First-principles data

MgGeS2 [No. 186] was studied in rVV10, where its hole eff. mass (directional harmonic avg.) equals 0.942 m_e, its modulus of rigidity (Hill average) equals 9.43 GPa, its VRH-averaged elastic modulus E equals 26.35 GPa, its second-order elastic constant C11 equals 61.96 GPa and its second-order elastic constant C12 equals 45.39 GPa.